Calculated properties

With binary-encounter-Bethe (BEB) theory on G0W0 levels//ωB97X-D3(BJ), we obtain for gaseous MoCl4(OMe) (name: tetrachloro(methoxo)molybdenum) (remark: not checked against measurements) an electron-impact TICS at 70 eV of 23.5 Å², an electron-impact TICS at 100 eV of 22.7 Å², an electron-impact TICS at 200 eV of 17.8 Å², an electron-impact TICS at 500 eV of 10.3 Å² and an electron-impact TICS at 1000 eV of 6.23 Å².
With r²SCAN+rVV10, we obtain for the band of the bend of OH bonded to Hf and Zr (mixed with the Zr-O stretch of OH bonded to Hf and Zr; the 3rd highest in wavenumber of 3 such; one mode per cell) at the reacting site after the step Zr-O-H* + HfCl4 → Zr-O-HfCl3* + HCl (earlier: ZrCl4 binds at O-H and loses Cl as HCl, then H2O replaces the grafted group's Cl with OH, releasing HCl (three times)) on hydroxylated (101) face of α-cristobalite SiO$_2$ with 4.9 OH nm⁻² present as single silanols (cell covering 1.6 square nanometres) (remark: such values missed their lab check in r2SCAN+rVV10; the product may have lower forms) a band position (harmonic approximation) of 467 cm⁻¹.
Calculations on polar orthorhombic (Pca21) Hf0.5Zr0.5O2 with La on 6.25% of the cation sites and W on 3.12% of the cation sites (stress-free, one quasi-random Zr15Hf14La2WO64 cell) with r2SCAN yield a ⟨ε^S⟩, static relative permittivity of 26.7, a static relative permittivity ε$_r$ along the long axis a at constant strain of 22.3, a static dielectric constant along b at fixed strain of 29.8 and a static relative permittivity ε$_r$ along the polar c-axis at constant strain of 28.0.
With RPBE//r²SCAN+rVV10, we obtain for the etch step (*Si)2(*SiH)Si(OH) + HBr(g) → (*Si)2(*SiH)SiBr + H2O(g) (HBr replacing OH) on Si(100)-(2×1):H,OH in which every dimer carries one OH and one H and every OH sits on the same side of the row (simulation cell with a 1.18 nm² cross-section parallel to the surface) (remark: not checked against measurements; a proton is already shared or passed in the adsorbed state; the surface is metastable, as it has a lower form) a binding energy of the reactant on the surface before reaction (negative if bound) of 0.12 eV.
With r2SCAN, we obtain for PtAl2 (Fm-3m) (fluorite-type structure, in compression along [111], other stresses relaxed) an Al–Al bond length (most elongated bond, 0% compressive strain) of 2.949 angstrom, an Al–Al bond length (most elongated bond, 0.8% compressive strain) of 2.960 angstrom, an Al–Al bond length (most elongated bond, 2% compressive strain) of 2.977 angstrom, an Al–Al bond length (most elongated bond, 4% compressive strain) of 3.005 angstrom and an Al–Al bond length (most elongated bond, 6% compressive strain) of 3.033 angstrom.
Calculations on SnO2 (P42/mnm) with I on 3.12% of the O sites (1.7×10²¹ cm⁻³) (periodic array of neutral dopants, at the undoped r2SCAN lattice, site symmetry m, no spin-orbit coupling) with r2SCAN (remark: not checked against measurements; the host is distorted throughout the cell; another form is close in energy, and other methods may prefer it) yield a doped-to-undoped band velocity ratio at the Fermi surface, corrected for supercell band folding of 0.93, a retained spectral weight (unfolded band, Fermi surface) of 88 %, a site-projected band weight on I (Fermi surface) of 3.3 % and a wavefunction weight of the undoped band on the replaced atom at k$_F$ of 1.5 %.
With r²SCAN+rVV10, we obtain for the ligand transfer F* + GaCl3 → Cl* + GaFCl2, which hands Cl to a top Li atom (originally bonded to 5 F) on LiF(100) facet (simulation cell with a 1.18 nm² cross-section parallel to the surface) (remark: this method missed its lab check on barriers; no saddle was found; the product has a lower form) an activation energy from the adsorbed state of 3.68 eV.
Calculations on Cu substituting for B in c-BN (q = -1, 1 unpaired spin, defect density 1e20 cm⁻³, without phonon-carrier scattering) with HSE06 (partly with r²SCAN force constants) + T-matrix and Boltzmann transport (remark: the same calculation in r2SCAN missed its lab check on dopants that give free carriers; the defect's scattering is probably a little low; leaves out scattering by the defect's spin or reorientation; rough, as its electronic state depends on the k-points; the force constants are rough) yield a mean phonon-defect scattering rate at 3 THz (force-constant perturbation only) of 0.84 ns⁻¹, a mean phonon-defect scattering rate at 4 THz (force-constant perturbation only) of 3.2 ns⁻¹, a mean phonon-defect scattering rate at 6 THz (force-constant perturbation only) of 30 ns⁻¹, a mean phonon-defect scattering rate at 8 THz (force-constant perturbation only) of 240 ns⁻¹, a mean phonon-defect scattering rate at 12 THz (force-constant perturbation only) of 210 ns⁻¹ and a mean phonon-defect scattering rate at 16 THz (force-constant perturbation only) of 140 ns⁻¹.
Calculations on the reaction SiH3CH3* → SiH2CH3* + H* on Si-terminated tetragonal MoSi2(112) precovered with 6.5 Br per nm² (1.24 nm² cell) with optB88-vdW//rev-vdW-DF2 (remark: the same calculation in rev-vdW-DF2 missed its lab check on clean surfaces' barriers; the layer has a lower arrangement that the search missed; the surface itself rearranges; the layer rearranges into a higher form than its reference, and a lower one may exist; it binds differently on the clean surface) yield a TS energy shift, covered minus clean surface, gas-referenced of 0.83 eV.
Calculations on wz-ZnO with Sc and compensating vacancies on 8.33% and 4.17% of the cation lattice sites, respectively (single-domain, fully relaxed Zn$_{42}$Sc$_4$O$_{48}$ supercell, one special quasi-random structure) with LDA (remark: not checked against measurements; functionals disagree widely) yield a piezoelectric constant e$_{33}$ of 1.92 C m⁻².
With DD-r²SCAN, we obtain for substitutional iron on the gallium site paired with an interstitial fluorine atom (Fe$_{\mathrm{Ga}}$–F$_{\mathrm{i}}$) in wurtzite gallium nitride (P6$_3$mc, No. 186) (net magnetization 3 μB (q = +1), 4 μB (q = 0), metastable geometry for q = +1) (remark: the same atoms are lower as another defect; the pair isn't bound at some charges) a (1+/0) level relative to the valence band maximum of 0.18 eV and a (1+/0) level's depth below the conduction band minimum of 3.51 eV.
Calculations on the band of the antisymmetric deformation of SiH3 bonded to Si (2 modes per cell) at the reacting site after the step SiH4(g) → SiH3* + H* (at the two atoms of one dimer (bare Si and bare Si)) on clean Si0.75Ge0.25(001)-2×1 (2.4 nm² cell) with r²SCAN+rVV10 (remark: not checked against measurements; the product may have lower forms) yield a surface-normal component of the infrared intensity per cell of 4.4 km/mol.
With HSE06 on r²SCAN+rVV10 geometries, we obtain for flat-constrained layered hexagonal Al$_{0.75}$Sc$_{0.25}$N with 8.33% As substitution on the anion sublattice (fully relaxed Al$_{36}$Sc$_{12}$N$_{44}$As$_4$ supercell, one special quasi-random structure) (remark: not checked against measurements) an energy above the wurtzite phase of 233.9 meV per formula unit.
With PBE0-D3(BJ)//ωB97X-D3(BJ), we obtain for the vapor-phase ligand metathesis of Si(OCH$_3$)$_4$ with Zn(C$_2$H$_5$)$_2$ giving Si(CH$_2$CH$_3$)(OCH$_3$)$_3$ and Zn(C$_2$H$_5$)(CH$_3$O) (remark: not checked against measurements) a ΔH‡(298 K) relative to separated reactants on the singlet surface of 70.4 kJ/mol.
Calculations on the removal of one surface atom as CCl4(g) on initially bare 4H-SiC(11-20), after adsorbing 7.5 HCl per nm² (1.07 nm² cell) with RPBE//r²SCAN+rVV10 (remark: not checked against measurements; an upper bound) yield a removal energy of the most easily removed site found, with surface species providing any ligands of 11.20 eV.
With binary-encounter-Bethe (BEB) theory on G0W0 levels//ωB97X-D3(BJ), we obtain for gaseous GeHI (name: iodogermylene) (remark: not checked against measurements) an electron-impact TICS at 70 eV of 10.0 Å², an electron-impact TICS at 100 eV of 9.00 Å², an electron-impact TICS at 200 eV of 6.38 Å², an electron-impact TICS at 500 eV of 3.43 Å² and an electron-impact TICS at 1000 eV of 2.00 Å².
Calculations on an ordered monolayer of the carboxylic acid C3H6O2 (R-COOH → RCOO* + ½ H2, R = ethyl) on bare Ta(110) (3.72 molecules per nm², 2 per cell) with BEEF-vdW on rev-vdW-DF2 geometries (remark: not checked against measurements) yield a surface work function prior to functionalisation of 5.01 eV.
Calculations on an O atom (bonded to 3 In and 1 Zn; 2.76 Å from the defect) at an O vacancy (charge +2; the missing O was bonded to 2 In and 2 Zn; nearest metals In at 2.4 Å, In at 2.7 Å, Zn at 2.7 Å, Zn at 2.7 Å and Zn at 2.7 Å) in In-Zn-O in the amorphous phase (In:Zn at. ratio 1:1) with LAK on r²SCAN geometries (remark: such values missed their lab check; a learned potential made the glass) yield a ¹⁷O C_Q of -3.51 MHz.
With r2SCAN, we obtain for an In atom (bonded to 6 O; 2.74 Å from the defect) at two interstitial H from a split H2 (charge 0; as one H on metal and a hydroxyl; the metals nearest to either H are In at 1.7 Å, In at 2.7 Å, In at 2.8 Å, In at 2.9 Å and In at 3.2 Å) in amorphous In2O3 (remark: such values missed their lab check, which had only other elements; a learned potential made the glass; includes a lasting rearrangement of the glass) a ¹¹⁵In C_Q of 239 MHz and an electric field gradient asymmetry parameter of 0.26.
Calculations on hydrogen interstitial (H_i) in amorphous In-Si oxide with In:Si = 5:1 (S5 (155-atom structural model)) with r²SCAN + transition-state theory (remark: a learned potential made the glass; the activation energy is too high, to judge by measurements on In-Ga-Zn oxides) yield an activation energy for defect diffusion (charge +1, 100–400 °C) of 1.20 eV and a log10 of the diffusion prefactor in cm²/s (charge +1, 100 to 400 °C) of -1.0.
Calculations on Sc on Hf's site next to a vacancy of O in HfZrO4 (Pc) (polar orthorhombic phase, Hf and Zr in alternate (001) planes, charge 0, spin 1/2, on the O site with 2 Hf and 1 Zr at a mean 2.11 Å, about C1 symmetry, nucleus: Zr with 7 O at 2.04 to 2.28 Å, 3.54 Å from the atom with the most spin) with HSE06 (remark: the isotropic part lacks core polarization) yield a Zr-91 spin-dipolar hyperfine constant A$_{dip}$ (A∥ = A$_{iso}$ + 2A_dip) of -0.55 MHz.
Calculations on the band of the rock of CH3 bonded to C (the higher in wavenumber of 2 such; one mode per cell) at the reacting site after the step Pt(MeCp)Me3 → Pt(MeCp)Me2* + Me* on Ru(0001), with a quarter layer of O in hcp hollows (2×2) (1.0 nm² cell) with rev-vdW-DF2 (remark: not checked against measurements; the product may have lower forms) yield a surface-normal component of the infrared intensity per cell of 2.4 km/mol.
With PBEsol ΔSCF on r²SCAN+rVV10 geometries, we obtain for a C atom (bonded to 3 H and N; one of 6 alike) of intact adsorbed HfCp(NMe2)3 on bare Pd(111) (coverage 0.95 per nm²) (remark: not checked against measurements) a ΔBE(C 1s) vs. C bonded to 3 H and N in HfCp(NMe2)3(g) (adsorbate-free surface work function added) of -0.10 eV.
With TASK, we obtain for V_O with added N near the a-Al$_2$O$_3$/a-InGaZnO$_4$ interface (1.2 Å deep in a-Al$_2$O$_3$, measured from interface 1) (remark: one site in one model; the glass itself may hold the carrier; the passivant doesn't stay bonded at the defect; includes a wider rearrangement of the stack; an unsure charge correction; its depth differs with its charge; the same calculation in HSE06 missed its lab check) an E(+4/+2) − E$_V$, with E$_V$ of amorphous InGaZnO$_4$ of 0.31 eV.